| Formula | Symmetry | Case | Functional | Remark | Result |
|---|---|---|---|---|---|
| ScSi(010) slab with one Ti atom substituted at the Si site 0.4 Å below its Sc-terminated surface | - | axes c < a < b | r²SCAN+rVV10 on rescaled rev-vdW-DF2 geometries | the same calculation in rev-vdW-DF2 missed its lab check on pure metals; magnetic, but relaxed without spin | substitution energy of Ti for Si relative to bulk Ti and bulk Si 3.07 eV |
| dissociation of adsorbed TiCl3 into TiCl2* and Cl* on Si-terminated C54 TiSi2(111) | - | - | harmonic transition-state theory on rev-vdW-DF2 | this method missed its lab check on barriers; the saddle has no imaginary mode on a rigid slab; an earlier saddle may be higher; the saddle is mainly another motion than the bond's breaking | lg(k_fwd/s⁻¹) at 200 °C 9.7; lg(k_fwd/s⁻¹) at 300 °C 10.2; lg(k_fwd/s⁻¹) at 400 °C 10.5; base-10 logarithm of the per-site reverse rate constant in s⁻¹ at 300 °C and unit coverages 10.6 |
| Si (silicon) | - | gold–fluorine defect pair (Au_Si–F_i), charge -1, spin 1/2, about Cs symmetry, nucleus: Si with 4 Si at 2.34 to 2.36 Å, 7.75 Å from the atom with the most spin, mean of 2 alike | HSE06 | sensitive to the k-mesh; the isotropic part lacks core polarization | ²⁹Si isotropic hf coupling (A_xx + A_yy + A_zz)/3 -14.8 MHz; axial component b of the ²⁹Si hyperfine tensor (A∥ = a + 2b) -2.07 MHz |
| amorphous oxide of In and Ga in the atomic ratio 3:1 | - | O atom (of a hydroxyl; neighbours In at 2.12 Å (which has 5 O), In at 2.28 Å (6 O), In at 2.30 Å (6 O); H at 0.987 Å; 0.99 Å from the defect) at interstitial H (charge +1; as a hydroxyl; nearest metals In at 2.4 Å, Ga at 2.7 Å, In at 2.7 Å, In at 2.8 Å and In at 2.9 Å) | HSE06 ΔSCF on r²SCAN geometries | a learned potential made the glass; without the cell's charged background, about 0.2 eV higher per unit of positive charge | O 1s XPS binding energy shift vs. the mean over O atoms in the defect-free film 1.64 eV |
| W at the Σ5 (001) twist grain boundary in bcc Mo | - | one impurity atom per 0.99 nm² | r2SCAN | only its sign was checked against measurements | change in ideal work of separation per segregant atom, Rice-Wang thermodynamic model, segregant at its most favourable site on either fracture surface (negative if embrittling) -0.02 eV; W_sep(segregated) − W_sep(clean), solute at the lowest-energy site on either fracture surface 0.00 J/m2 |
| IrAl | Pm-3m | randomly placed Ir vacancies, 11.8 per 100 lattice sites, or 24% of the Ir sites | PBEsol | - | typical d_NN(Ir–Ir) 2.92 angstrom; typical shortest Ir–Al distance for each Ir atom 2.53 angstrom; typical d_NN(Al–Al) 2.84 angstrom |
| PF3 adlayer on the Al/Co-terminated CoAl(110) surface | - | slab cell with a surface area of 0.91 nm² | r²SCAN+rVV10//rev-vdW-DF2 | not checked against measurements; at best metastable in rev-vdW-DF2; a forced packing, past saturation; the slab's lower magnetic state isn't used | average adsorption energy per adsorbate at a coverage of 7.7 nm⁻² (negative if bound) -0.88 eV |
| clean Al(111) | - | Cl atom (bonded to Al of the surface) of the adsorbed product of the step MoO2Cl2 → MoO2Cl* + Cl*, surface concentration Γ = 0.91 nm⁻² | PBEsol ΔSCF on r²SCAN+rVV10 geometries | not checked against measurements; not fully relaxed in its magnetic state; the product may have lower forms | Cl 2p3/2 binding energy plus the adsorbate-free surface's work function minus the 2p3/2 binding energy of Cl bonded to Mo in gaseous MoO2Cl2 -4.20 eV |